{"formula": "clean W(110)", "case": "H2O adsorbed on a full inhibitor layer of trimethoxy(phenyl)silane (bound by SiPh(OMe)3 → SiC9H13O3* + ½ H2; 1.3 per nm²), 1.48 nm² surface unit cell, gas-phase pressure of 10 Pa", "xc": "transition-state theory on r²SCAN+rVV10", "remark": "this method missed its lab check on layers' densities and losses; includes a rearrangement of the surface; some of the layer's molecules broke further as it was packed", "log10 of the equilibrium fractional coverage by the intact molecule, ignoring reactions (250 °C)": -3.7}
{"formula": "clean Mo(110)", "case": "MoCl5 adsorbed on a full inhibitor layer of (dimethylamino)dimethyl(3,3,3-trifluoropropyl)silane (bound by SiMe2(C2H4CF3)(NMe2) → SiC7H15NF3* + ½ H2; 2.0 per nm²), less one molecule per cell,, 1.54 nm² surface unit cell, gas-phase pressure of 10 Pa", "xc": "transition-state theory on r²SCAN+rVV10", "remark": "not checked against measurements; with estimated vibrations", "log10 of the equilibrium fractional coverage by the intact molecule, ignoring reactions (400 °C)": 0.0}
{"formula": "clean Cu(111)", "case": "tricarbonyl(1,3-cyclohexadiene)ruthenium adsorbed on a full inhibitor layer of 3-hexyne (bound by hexyne → C6H9* + ½ H2; 2.7 per nm²), 1.48 nm² surface unit cell, gas-phase pressure of 10 Pa", "xc": "transition-state theory on rev-vdW-DF2//r²SCAN+rVV10", "remark": "not checked against measurements; with estimated vibrations", "log10 of the equilibrium fractional coverage by the intact molecule, ignoring reactions (250 °C)": -11.2}
{"formula": "pristine (100) surface of TiN", "case": "bis(ethylcyclopentadienyl)ruthenium adsorbed on a full inhibitor layer of CF3C2H4SH (bound by CF3C2H4SH → C3H4SF3* + ½ H2; 5.6 per nm²), 1.78 nm² surface unit cell, gas-phase pressure of 10 Pa", "xc": "transition-state theory on r²SCAN+rVV10", "remark": "not checked against measurements; with estimated vibrations", "log10 of the equilibrium fractional coverage by the intact molecule, ignoring reactions (250 °C)": -8.5}
{"formula": "wurtzite ZnO(0001) surface hydroxylated with 5.6 OH/nm² at bridging sites", "case": "HfCl4 adsorbed on a full inhibitor layer of butanethiol (bound by BuSH + OH* → C4H9S* + H2O; 5.5 per nm²), 1.44 nm² surface unit cell, gas-phase pressure of 10 Pa", "xc": "transition-state theory on HSE06-D3(BJ)//r²SCAN+rVV10", "remark": "not checked against measurements; the polar slab has an unscreened field; with estimated vibrations", "log10 of the equilibrium fractional coverage by the intact molecule, ignoring reactions (250 °C)": -9.6}
{"formula": "amorphous HfO2 with 6.7 OH per nm²", "case": "HfCl4 adsorbed on a full inhibitor layer of dichlorodimethylsilane (bound by SiMe2Cl2 + H* → SiC2H6Cl* + HCl; 3.3 per nm²), 1.19 nm² cell, gas at 10 Pa", "xc": "transition-state theory on ωB97M-V//r²SCAN+rVV10", "remark": "not checked against measurements; one patch of a glass that a learned potential made; with estimated vibrations", "log10 of the equilibrium fractional coverage by the intact molecule, ignoring reactions (250 °C)": -6.4}
{"formula": "clean Ru(0001)", "case": "tris(acetylacetonato)ruthenium adsorbed on a full inhibitor layer of (dimethylamino)trimethylsilane (bound by SiMe3(NMe2) → SiC5H14N* + ½ H2; 1.9 per nm²), less one molecule per cell,, 1.57 nm² surface unit cell, gas-phase pressure of 10 Pa", "xc": "transition-state theory on r²SCAN+rVV10", "remark": "not checked against measurements; with estimated vibrations", "log10 of the equilibrium fractional coverage by the intact molecule, ignoring reactions (250 °C)": -5.1}
{"formula": "clean amorphous Al2O3", "case": "(1-ethyl-1,4-cyclohexadiene)(ethylbenzene)ruthenium adsorbed, 1.11 nm² surface unit cell, gas-phase pressure of 10 Pa", "xc": "transition-state theory on optB88-vdW//r²SCAN+rVV10", "remark": "not checked against measurements; crowded by its periodic images; includes a rearrangement of the surface; one patch of a glass that a learned potential made", "log10 of the equilibrium fractional coverage by the intact molecule, ignoring reactions (250 °C)": 0.0}
{"formula": "disordered RuO2 layer on Ru(0001), with 3.8 OH per nm² (a model of ruthenium's native oxide)", "case": "tricarbonyl(trimethylenemethane)ruthenium adsorbed on a full inhibitor layer of pyridine (bound by pyridine → pyridine*; 1.9 per nm²), less one molecule per cell,, 1.57 nm² cell, gas at 10 Pa", "xc": "transition-state theory on r²SCAN+rVV10", "remark": "not checked against measurements; one patch of a glass that a learned potential made; with estimated vibrations", "log10 of the equilibrium fractional coverage by the intact molecule, ignoring reactions (250 °C)": -1.7}
{"formula": "α-cristobalite SiO2(101) with 4.9 OCH3 per nm²", "case": "HfCl4 adsorbed, 1.63 nm² cell, gas at 10 Pa", "xc": "transition-state theory on HSE06-D3(BJ)//r²SCAN+rVV10", "remark": "not checked against measurements", "log10 of the equilibrium fractional coverage by the intact molecule, ignoring reactions (250 °C)": -3.8}
{"formula": "2×1 reconstruction of Si(100) with one OH and one H coadsorbed on each dimer and OH at the same end of every dimer in a row", "case": "tricarbonyl(trimethylenemethane)ruthenium adsorbed, 1.18 nm² surface unit cell, gas-phase pressure of 10 Pa", "xc": "transition-state theory on ωB97M-V//r²SCAN+rVV10", "remark": "not checked against measurements", "log10 of the equilibrium fractional coverage by the intact molecule, ignoring reactions (250 °C)": -8.4}
{"formula": "clean Pt(111)", "case": "MoCl5 adsorbed on a full inhibitor layer of butanal (bound by butanal → C4H7O* + ½ H2; 5.4 per nm²), 1.67 nm² surface unit cell, gas-phase pressure of 10 Pa", "xc": "transition-state theory on rev-vdW-DF2//r²SCAN+rVV10", "remark": "not checked against measurements; the adsorbed precursor is ionized, so this holds only at about one per cell; the reference layer relaxed to a lower form; with estimated vibrations", "log10 of the equilibrium fractional coverage by the intact molecule, ignoring reactions (400 °C)": -8.2}
{"formula": "hydroxylated h-La2O3(0001) with 10.0 OH nm⁻²", "case": "(cyclopentadienyl)tris(dimethylamido)hafnium adsorbed, 1.20 nm² surface unit cell, gas-phase pressure of 10 Pa", "xc": "transition-state theory on r²SCAN+rVV10", "remark": "not checked against measurements; includes a rearrangement of the surface; the slab has a lower form; the surface has many forms, and lower ones may exist", "log10 of the equilibrium fractional coverage by the intact molecule, ignoring reactions (250 °C)": -6.3}
{"formula": "amorphous Si3N4 with surface densities of 4.3 NH2 and 4.3 NH per nm²", "case": "tetrakis(dimethylamido)hafnium adsorbed on a full inhibitor layer of pinacolborane (bound by HBpin + H* → BC6H12O2* + H2; 1.7 per nm²), 1.16 nm² surface unit cell, gas-phase pressure of 10 Pa", "xc": "transition-state theory on ωB97M-V//r²SCAN+rVV10", "remark": "not checked against measurements; one patch of a glass that a learned potential made; the slab has a lower form; with estimated vibrations", "log10 of the equilibrium fractional coverage by the intact molecule, ignoring reactions (250 °C)": -6.6}